Simulation summary

Formula  System  Functional  Remark  Result
C2H2(ads) → CHC(ads) + H(ads) on NiAl(110) with mixed Al/Ni termination  -  RPBE//rev-vdW-DF2  -  intrinsic activation energy of the surface step, from the adsorbed reactant 1.56 eV; apparent activation energy relative to the gas-phase reactant 0.09 eV
Al(Me-amd)I* → AlI* + Me-amd* on the Al/Ir-terminated IrAl(110) surface  Me-amd: N,N'-dimethylacetamidinate  optB88-vdW//rev-vdW-DF2  the same calculation in rev-vdW-DF2 missed its lab check; DFT didn't follow the whole path; the top lies below the separated reactants or products  intrinsic activation energy of the surface step, from the adsorbed reactant 0.47 eV
Ta(CH3O)2(NH3)* dissociation into Ta(CH3O)(NH3)* + CH3O* on the nitrogen-terminated (10-11) surface of ε-TaN  -  optB88-vdW//rev-vdW-DF2  the same calculation in rev-vdW-DF2 missed its lab check  intrinsic activation energy of the surface step, from the adsorbed reactant 0.77 eV
the reaction CH4* → CH3* + H* on Si-terminated C49-TiSi2(021) (axes a < c < b)  -  RPBE//rev-vdW-DF2  the barrier may be too low, as DFT didn't follow the whole path  intrinsic activation energy of the surface step, from the adsorbed reactant 1.76 eV; apparent activation energy relative to the gas-phase reactant 1.81 eV
the reaction CHCHCHCHC* → CHCCHCHC* + H* on Ru(10-11)  -  r2SCAN+rVV10//rev-vdW-DF2  the same calculation in rev-vdW-DF2 missed its lab check; the saddle is mainly another motion than the bond's breaking  intrinsic activation energy of the surface step, from the adsorbed reactant 0.81 eV
CH2CHCH2* → CH2CH* + CH2* on Si-terminated PtSi(011) (b < a < c)  -  rev-vdW-DF2  this method missed its lab check  intrinsic activation energy of the surface step, from the adsorbed reactant 2.09 eV
Al(CH3)Cl2* → AlCl2* + CH3* on Al-terminated Al3Ti(110)  -  RPBE//rev-vdW-DF2  -  intrinsic activation energy of the surface step, from the adsorbed reactant 0.37 eV; apparent activation energy relative to the gas-phase reactant -0.57 eV
the reaction N2* → 2 N* on Si-terminated CoSi2(111) precovered with 16.1 Si per nm²  1.12 nm² cell  r2SCAN+rVV10//rev-vdW-DF2  the same calculation in rev-vdW-DF2 missed its lab check on clean surfaces' barriers; the surface itself rearranges  intrinsic activation energy of the surface step, from the adsorbed reactant 1.70 eV; apparent activation energy relative to the gas-phase reactant 1.61 eV; transition-state destabilization relative to the clean surface, both energies referenced to the gas (positive = less stable) -0.42 eV
H2* dissociation to 2 H* on CH2CHCH2/Rh(111) at a coverage of 2.0 CH2CHCH2/nm²  simulation cell of 1.01 nm² in the surface plane  optB88-vdW//rev-vdW-DF2  the same calculation in rev-vdW-DF2 missed its lab check on clean surfaces' barriers; it may split as it lands  intrinsic activation energy of the surface step, from the adsorbed reactant 0.01 eV
reaction AlH3(N(CH3)3)* → AlH2(N(CH3)3)* + H* on Al-terminated RuAl(100) precovered with 1.9 tmm per nm²  1.07 nm² cell, tmm: trimethylenemethane  RPBE//rev-vdW-DF2  -  intrinsic activation energy of the surface step, from the adsorbed reactant 1.09 eV; apparent activation energy relative to the gas-phase reactant 0.04 eV; transition-state destabilization relative to the clean surface, both energies referenced to the gas (positive = less stable) 0.47 eV
cyclo[CCHCHCHCH]* + * → cyclo[CCCHCHCH]* + H* on CoSi(100) (Co/Si-terminated)  -  RPBE//rev-vdW-DF2  -  intrinsic activation energy of the surface step, from the adsorbed reactant 1.02 eV
Si2H6* → 2 SiH3* on Cl-precovered Mo(110) (5.3 Cl/nm²)  simulation cell of 1.12 nm² in the surface plane  optB88-vdW//rev-vdW-DF2  the same calculation in rev-vdW-DF2 missed its lab check on clean surfaces' barriers; an adsorbate has partly split; it may split as it lands; the layer rearranges into a higher form than its reference, and a lower one may exist  intrinsic activation energy of the surface step, from the adsorbed reactant 0.42 eV
the reaction MoOCl2* → MoOCl* + Cl* on Mo/Si-terminated tetragonal MoSi2(110)  -  r2SCAN+rVV10//rev-vdW-DF2  the same calculation in rev-vdW-DF2 missed its lab check; the saddle has no imaginary mode on a rigid slab  intrinsic activation energy of the surface step, from the adsorbed reactant 0.21 eV
splitting of chemisorbed CH3NH2 into adsorbed CH2NH2 and a hydrogen adatom on Al-terminated θ-CuAl2(001)  -  r2SCAN+rVV10//rev-vdW-DF2  the same calculation in rev-vdW-DF2 missed its lab check  intrinsic activation energy of the surface step, from the adsorbed reactant 1.59 eV; apparent activation energy relative to the gas-phase reactant 0.36 eV
SiClF(ads) → SiCl(ads) + F(ads) on Ti5Si3(0001) with mixed Si/Ti termination  -  optB88-vdW//rev-vdW-DF2  the same calculation in rev-vdW-DF2 missed its lab check; the program warned about an electronic state; the barrier may be too low, as DFT didn't follow the whole path  intrinsic activation energy of the surface step, from the adsorbed reactant 0.35 eV
the reaction HN(CH3)2* → N(CH3)2* + H* on Si-terminated TaSi2(10-12)  -  r2SCAN+rVV10//rev-vdW-DF2  the same calculation in rev-vdW-DF2 missed its lab check  intrinsic activation energy of the surface step, from the adsorbed reactant 1.00 eV; apparent activation energy relative to the gas-phase reactant -0.30 eV
fragmentation of Ta(CH3C(CH2)CH3)Br4 into TaBr4 and CH3C(CH2)CH3 (all adsorbed) on the aluminum-terminated (110) facet of Al3Ta  -  RPBE//rev-vdW-DF2  -  intrinsic activation energy of the surface step, from the adsorbed reactant 0.15 eV
SiBr2N(CH3)2* → N(CH3)2* + SiBr2* on Si-terminated NbSi2(10-12)  -  rev-vdW-DF2  this method missed its lab check  intrinsic activation energy of the surface step, from the adsorbed reactant 0.53 eV
SiClN(C(CH3)(NCH3))(CH3)* → SiN(C(CH3)(NCH3))(CH3)* + Cl* on Si-terminated RhSi(011) (MnP-type, b < a < c)  -  rev-vdW-DF2  this method missed its lab check; the saddle has no imaginary mode on a rigid slab  intrinsic activation energy of the surface step, from the adsorbed reactant 0.26 eV
the reaction SiF3N(CH3)2* → SiF2N(CH3)2* + F* on Si-terminated Mo3Si(110)  -  r2SCAN+rVV10//rev-vdW-DF2  the same calculation in rev-vdW-DF2 missed its lab check; the barrier may be too low, as DFT didn't follow the whole path; DFT didn't follow the whole path  intrinsic activation energy of the surface step, from the adsorbed reactant 0.52 eV; apparent activation energy relative to the gas-phase reactant -0.17 eV
the reaction MoO(NH)(OH)* → MoO(H2O)N* on Mo/N-terminated β-Mo2N(001)  -  rev-vdW-DF2  this method missed its lab check  intrinsic activation energy of the surface step, from the adsorbed reactant 1.62 eV
CH2CN* fragmentation step giving CH2* + CN* on a NiSi(111) slab with an Ni/Si mixed termination  -  RPBE//rev-vdW-DF2  -  intrinsic activation energy of the surface step, from the adsorbed reactant 2.02 eV
the reaction Ni(NO)* → Ni* + NO* on Ni-terminated δ-Ni2Si(100) (axes b < a < c)  -  RPBE//rev-vdW-DF2  an earlier saddle may be higher  intrinsic activation energy of the surface step, from the adsorbed reactant 0.50 eV
COH* → CO* + H* on Ir(211)  -  r2SCAN+rVV10//rev-vdW-DF2  the same calculation in rev-vdW-DF2 missed its lab check  intrinsic activation energy of the surface step, from the adsorbed reactant 0.46 eV